Calculated properties

crystal  space group  method  remark  maximum zone-center phonon frequency (no LO-TO splitting) [cm-1]
Heusler LuNi2Sn  -  DFT (PBEsol)  without LO-TO splitting  173
NbMoCN  P3m1  DFT (PBEsol)  without LO-TO splitting  666